Calculated properties

[r²SCAN] La3Cu4P4O2 (I4/mmm): rms displacement along one axis at 0 K (La) = 0.033 Å, rms displacement along one axis at 0 K (Cu) = 0.052 Å, rms displacement along one axis at 0 K (P) = 0.050 Å, rms displacement along one axis at 0 K (O) = 0.056 Å
[r²SCAN] Mo6Co7 (R-3m): rms displacement along one axis at 0 K (Mo) = 0.036 Å, rms displacement along one axis at 0 K (Co) = 0.039 Å
[r²SCAN] LaCuTeS (P2_1/c): rms displacement along one axis at 0 K (La) = 0.037 Å, rms displacement along one axis at 0 K (Cu) = 0.052 Å, rms displacement along one axis at 0 K (Te) = 0.038 Å, rms displacement along one axis at 0 K (S) = 0.051 Å
[r2SCAN+U] NiGe(BO3)2 (R-3): rms displacement along one axis at 0 K (Ni) = 0.038 Å, rms displacement along one axis at 0 K (Ge) = 0.032 Å, rms displacement along one axis at 0 K (B) = 0.049 Å, rms displacement along one axis at 0 K (O) = 0.049 Å
[r2SCAN+U] MnSn(PO4)2 (P21/m): rms displacement along one axis at 0 K (Mn) = 0.045 Å, rms displacement along one axis at 0 K (Sn) = 0.032 Å, rms displacement along one axis at 0 K (P) = 0.041 Å, rms displacement along one axis at 0 K (O) = 0.058 Å
[r²SCAN] Lu4Zr3O12 (P-1): rms displacement along one axis at 0 K (Lu) = 0.029 Å, rms displacement along one axis at 0 K (Zr) = 0.033 Å, rms displacement along one axis at 0 K (O) = 0.054 Å
[r2SCAN+rVV10] GaAl4Sb5 (Imm2): rms displacement along one axis at 0 K (Ga) = 0.045 Å, rms displacement along one axis at 0 K (Al) = 0.054 Å, rms displacement along one axis at 0 K (Sb) = 0.039 Å
[r²SCAN] Sr4BiO6 (R-3c): rms displacement along one axis at 0 K (Sr) = 0.042 Å, rms displacement along one axis at 0 K (Bi) = 0.029 Å, rms displacement along one axis at 0 K (O) = 0.068 Å
[r2SCAN+U] ZnIn2VO6 (P1): rms displacement along one axis at 0 K (Zn) = 0.043 Å, rms displacement along one axis at 0 K (In) = 0.033 Å, rms displacement along one axis at 0 K (V) = 0.037 Å, rms displacement along one axis at 0 K (O) = 0.055 Å
[r²SCAN] MgIn2SnO6 (R3): rms displacement along one axis at 0 K (Mg) = 0.050 Å, rms displacement along one axis at 0 K (In) = 0.032 Å, rms displacement along one axis at 0 K (Sn) = 0.030 Å, rms displacement along one axis at 0 K (O) = 0.053 Å
[r2SCAN+rVV10] KBiS2 (R-3m): rms displacement along one axis at 0 K (K) = 0.061 Å, rms displacement along one axis at 0 K (Bi) = 0.037 Å, rms displacement along one axis at 0 K (S) = 0.057 Å
[r²SCAN] AgMgRuF6 (P-31c): rms displacement along one axis at 0 K (Ag) = 0.046 Å, rms displacement along one axis at 0 K (Mg) = 0.055 Å, rms displacement along one axis at 0 K (Ru) = 0.038 Å, rms displacement along one axis at 0 K (F) = 0.067 Å
[r²SCAN] NaAl(PO4)F (C2/c): rms displacement along one axis at 0 K (Na) = 0.067 Å, rms displacement along one axis at 0 K (Al) = 0.043 Å, rms displacement along one axis at 0 K (P) = 0.037 Å, rms displacement along one axis at 0 K (O) = 0.053 Å, rms displacement along one axis at 0 K (F) = 0.054 Å
[r2SCAN+U] CuMn2(PO4)3 (P-1): rms displacement along one axis at 0 K (Cu) = 0.045 Å, rms displacement along one axis at 0 K (Mn) = 0.038 Å, rms displacement along one axis at 0 K (P) = 0.039 Å, rms displacement along one axis at 0 K (O) = 0.060 Å
[r²SCAN] AlTaO4 (P2_1/c): rms displacement along one axis at 0 K (Al) = 0.045 Å, rms displacement along one axis at 0 K (Ta) = 0.028 Å, rms displacement along one axis at 0 K (O) = 0.051 Å
[r2SCAN+rVV10] HfNCl (R-3m): rms displacement along one axis at 0 K (Hf) = 0.028 Å, rms displacement along one axis at 0 K (N) = 0.049 Å, rms displacement along one axis at 0 K (Cl) = 0.052 Å